| Compound | Method | Remark | ΔEf [CH4(g)/NH3(g)/H2O(g)/H2(g) reference] [eV] |
|---|---|---|---|
| CH3N(CH2)CH2CH(CH3)O adsorbed on the Al/Cu-terminated (101) surface of θ-CuAl2 | RPBE//rev-vdW-DF2 | the same calculation in rev-vdW-DF2 missed its lab check; the surface itself rearranges | 5.60 |